Computed values

When Rb₂AgZrOF₅ in I4mm, tetragonal is calculated with DFT-r2SCAN, the ρ_calc is 4.438 g/cm3, the mean NN distance is 2.241 Å, the unit-cell edge length a is 6.508 Å, the unit-cell edge length c is 8.499 Å and the average of the 6 shortest interatomic distances from the Ag site is 2.447 Å.
When CoAuSn4 in P4/mmm is calculated with DFT-HSE06, the electronic density of states near the Fermi level (within about 0.4 eV) is 0.425 states/eV per atom.
We ran DFT-PBEsol on LaCN2Br in P21/m and found that its volume is 16.4 Å^3/atom.
We ran PBEsol+SOC on Co2AgAl2 in Cm and found that its net magnetic moment μ is 0.32 μ_B/atom.
When Sr₆Cu₂AuBi₃ in Immm, orthorhombic is calculated with DFT-HSE06, the calculated smallest direct gap is 0.355 eV.
When K₂TiRuF₆ in Fm3̄m, cubic is calculated with DFT-PBEsol (remark: doubtful), the volume is 15.5 Å^3/atom.
We ran DFT-HSE06 on ordered BeGe₀.₅Si₀.₅P₂ in I4̄, tetragonal and found that its volume is 17.0 Å^3/atom.
When Mg2CdZn3S6 in P3m1 is calculated with mTASK (remark: doubtful), the hole effective mass (harmonic mean over directions) is 0.671 mₑ.
We ran DFT-HSE06 on LaMoN3 in Ama2 and found that its formation energy per atom is -0.92 eV/atom.
We ran r2SCAN+rVV10 on NbS₂ in R3̄m, rhombohedral and found that its minimum optical phonon frequency ω_min at the Γ point (imaginary modes negative) is 217.9 cm-1.
When Ag₂CuSbSe₄ in I4̄2m, tetragonal is calculated with PET-OMat-S (machine-learned potential), the Hill shear modulus is 13.19 GPa, the Hill-averaged Young's modulus is 36.41 GPa, the C11 is 60.77 GPa, the C12 is 41.62 GPa, the C13 is 47.23 GPa and the C33 is 62.75 GPa.
When Ti2CSi in P63/mmc is calculated with PET-MAD-S 1.6 (machine-learned potential), the volume is 12.9 Å^3/atom.